First-principles data

Q: What does PBEsol+U give for the (100) surface plane of orthorhombic YCuO3 in Pnma, #62 (film thickness 9.3 Å)?
A: The electron affinity (EA) is 5.52 eV.

Task: estimate the DFT-LDA result for a free-standing 2D crystal of monoclinic Hf2ZrS4Se2 in C2, #5 (3-layer).
Answer: electron affinity (EA) 5.47 eV